{"formula": "a-In-Zn-O (cation ratio In:Zn = 1:2)", "case": "O atom (of a hydroxyl; neighbours Zn at 1.89 Å (which has 4 O), Zn at 1.94 Å (4 O), Zn at 2.05 Å (4 O); H at 1.060 Å; 1.06 Å from the defect) at interstitial H (charge +1; as a hydroxyl; nearest metals Zn at 2.4 Å, Zn at 2.4 Å, Zn at 2.5 Å, Zn at 2.6 Å and In at 2.6 Å)", "xc": "r2SCAN ΔSCF", "remark": "a learned potential made the glass; without the cell's charged background, about 0.2 eV higher per unit of positive charge", "O 1s BE shift vs. mean O BE of the defect-free film [eV]": 1.81}
{"formula": "TiN(100) (clean surface)", "case": "O atom (bonded to C and Si, and to Ti of the surface; O-C 1.42 Å, O-Si 1.78 Å, O-surface Ti 2.10 Å; one of 2 alike) of intact adsorbed Si(OEt)4, coverage 0.86 per nm²", "xc": "r2SCAN ΔSCF on r2SCAN+rVV10 geometries", "remark": "not checked against measurements; the hole is probably overscreened in this small cell", "core-level O 1s binding-energy shift (relative to O bonded to C and Si in gaseous Si(OEt)4, after adding the adsorbate-free surface's work function) [eV]": -1.96, "final-state (screening) part of the O 1s shift (relative to O bonded to C and Si in gaseous Si(OEt)4, after adding the adsorbate-free surface's work function) [eV]": -2.30}